fluorinated β-Ga2O3(010), with 11.6 F per nm², top Ga atom (originally bonded to 3 F and 2 O) carrying 1 OiPr (the surface has 1 F fewer), 1.37 nm² cell by r2SCAN+rVV10 (remark: the surface is metastable, as it has a lower form) -> Bader charge q of the gallium atom 2.06 e, total Bader charge on the ligands -0.53 e, outward relaxation of the Ga atom 0.04 Å, shortest bond length between the Ga atom and the surface 1.86 Å, no. of Ga-surface bonds left 4
six-coordinated surface site of GaF3(01-12), top Ga atom (originally bonded to 6 F) carrying 2 hfac (the surface has 2 F fewer), 2.01 nm² surface cell by r2SCAN+rVV10 (remark: a state may be metastable) -> Bader charge q of the gallium atom 2.21 e, total Bader charge on the ligands -1.28 e, outward relaxation of the Ga atom -0.15 Å, shortest bond length between the Ga atom and the surface 1.85 Å, no. of Ga-surface bonds left 4